At the GGA-PBEsol level, tetragonal Ge3LaZn (space group No. 119) shows a crystallographic density Dx of 6.816 g/cm^3, a ⟨dNN⟩ of 2.739 Å, a unit-cell edge length a of 4.329 Å, a c lattice constant of 10.97 Å and an avg. 1NN shell distance (Ge site) of 2.604 Å.
At the r²SCAN level, tetragonal FeHf3Ru2 (space group No. 123) shows a crystallographic density Dx of 13.37 g/cm^3, a ⟨dNN⟩ of 2.762 Å, a unit-cell edge length a of 3.209 Å, a c lattice constant of 9.571 Å and an average Fe-site bond length (8 nearest neighbors) of 2.740 Å.
According to r²SCAN, tetragonal CaCd2Mg2 (space group No. 139) has a crystallographic density Dx of 4.067 g/cm^3, a ⟨dNN⟩ of 2.954 Å, a unit-cell edge length a of 4.413 Å, a c lattice constant of 13.14 Å and an avg. 1NN shell distance (Cd site) of 2.763 Å.
According to HSE06+D3, tetragonal Cl4Si (space group No. 121) has a crystallographic density Dx of 1.786 g/cm^3, a ⟨dNN⟩ of 2.017 Å, a unit-cell edge length a of 5.575 Å, a c lattice constant of 10.17 Å and an avg. 1NN shell distance (Cl site) of 2.017 Å. In experiments on Cl4Si (phase not stated), the density is 1.9 g/cm³ (solid).
According to r²SCAN, Sc2InN3 (space group C2/m) has a crystallographic density Dx of 5.785 g/cm^3, a ⟨dNN⟩ of 2.236 Å, a unit-cell edge length a of 10.67 Å, a unit-cell parameter b of 3.223 Å, a c lattice constant of 9.139 Å and a β (conventional cell) of 115.6 °.
At the r²SCAN level, orthorhombic CGe2Si5 (space group No. 25) shows a crystallographic density Dx of 3.459 g/cm^3, a ⟨dNN⟩ of 2.235 Å, a unit-cell edge length a of 3.680 Å, a unit-cell parameter b of 3.688 Å, a c lattice constant of 10.53 Å and an average C-site bond length (4 nearest neighbors) of 2.088 Å.
At the r²SCAN level, orthorhombic AlKSeTe (space group No. 24) shows a crystallographic density Dx of 3.461 g/cm^3, a ⟨dNN⟩ of 2.688 Å, a unit-cell edge length a of 7.302 Å, a unit-cell parameter b of 7.627 Å, a c lattice constant of 9.394 Å and an average K-site bond length (4 nearest neighbors) of 3.378 Å.
According to GGA-PBEsol, hexagonal PdSnY (space group No. 189) has a crystallographic density Dx of 8.234 g/cm^3, a ⟨dNN⟩ of 2.850 Å, a unit-cell edge length a of 7.449 Å, a c lattice constant of 3.954 Å and an average Y-site bond length (11 nearest neighbors) of 3.150 Å.
According to r²SCAN, monoclinic AlAsGaIn2P3 (space group No. 8) has a crystallographic density Dx of 4.356 g/cm^3, a ⟨dNN⟩ of 2.440 Å, a unit-cell edge length a of 8.102 Å, a unit-cell parameter b of 8.075 Å, a c lattice constant of 5.758 Å and a β (conventional cell) of 90.00 °.
According to HSE, CsVN2 (space group Fd-3m) has a crystallographic density Dx of 4.971 g/cm^3, a ⟨dNN⟩ of 2.201 Å, a unit-cell edge length a of 8.272 Å and a mean nearest-neighbour (NN) distance of cesium for a coordination number of 20 of 3.491 Å.
At the r²SCAN level, cubic CuIn4 (space group No. 221) shows a crystallographic density Dx of 6.654 g/cm^3, a ⟨dNN⟩ of 2.746 Å, a unit-cell edge length a of 5.072 Å and an average Cu-site bond length (6 nearest neighbors) of 2.536 Å.
According to r²SCAN, VNbWC3 (space group I4mm) has a crystallographic density Dx of 9.774 g/cm^3, a ⟨dNN⟩ of 2.101 Å and a mean nearest-neighbour (NN) distance of vanadium for a coordination number of 6 of 2.166 Å.
According to r²SCAN+rVV10, monoclinic AtIPb (space group No. 8) has a crystallographic density Dx of 6.920 g/cm^3, a ⟨dNN⟩ of 3.263 Å, a unit-cell edge length a of 29.79 Å, a unit-cell parameter b of 4.587 Å, a c lattice constant of 7.931 Å and a β (conventional cell) of 105.4 °.
According to GGA-PBEsol, Cs2H6GeO6 (space group R-3) has a crystallographic density Dx of 4.060 g/cm^3, a ⟨dNN⟩ of 1.294 Å, a unit-cell edge length a of 7.069 Å and an average Cs-site bond length (18 nearest neighbors) of 3.117 Å.
At the r²SCAN+rVV10 level, monoclinic HfPtS2Se2 (space group No. 12) shows a crystallographic density Dx of 7.467 g/cm^3, a ⟨dNN⟩ of 2.481 Å, a unit-cell edge length a of 12.84 Å, a unit-cell parameter b of 3.662 Å, a c lattice constant of 6.089 Å and a β (conventional cell) of 112.3 °.
At the r²SCAN level, rhombohedral CGaZr2 (space group No. 160) shows a crystallographic density Dx of 6.437 g/cm^3, a ⟨dNN⟩ of 2.468 Å, a unit-cell edge length a of 3.317 Å, a c lattice constant of 21.46 Å and an average Zr-site bond length (3 nearest neighbors) of 2.296 Å.